Simulation summary

With PBEsol, we obtain for Zr4CoAg (P4/mmm, #123) (remark: without LO-TO splitting) a highest zone-center phonon of 220 cm-1. With PET-OMAD-S (machine-learned potential), we obtain for ordered TaW0.5Mo0.5 (P4mm, #99) (remark: without LO-TO splitting) a highest zone-center phonon of 235 cm-1. With PBEsol, we obtain for CoNi3Al3 (Imm2, #44) (remark: without LO-TO splitting) a highest zone-center phonon of 378 cm-1. Calculations on KNaZnSe2 (C2/c, #15) with PET-OMat-S (machine-learned potential) (remark: without LO-TO splitting) yield a highest zone-center phonon of 219 cm-1.